halite-structure MgO with 1 Zr plus 2 Li on the Mg sublattice, 16 formula units per cell, most stable of the configurations tested, unstressed, monoclinic Cm by r2SCAN+rVV10 (remark: not checked against measurements) → average Mg–ligand bond length 2.096 Å, d_min of Mg bonds 2.008 Å, effective coordination number of Mg 5.9, largest magnesium shift from the ideal position 0.12 Å, average Li–ligand bond length 2.151 Å, d_min of Li bonds 2.033 Å